Computed values

[GGA-PBEsol] a single Hf adatom at a close-packed step of Al(100) (remark: the same calculation in r2SCAN+rVV10 missed its lab check on barriers; the adatom is metastable, as it's lower once it enters or rearranges the surface; it may sink or react before it hops): migration barrier along the step bottom, by hopping = 0.239 eV, energy barrier for an adatom at the upper step edge to hop down to the lower terrace = 1.703 eV, step-edge exchange barrier for downward transport, referenced to the adatom at the upper edge = 0.054 eV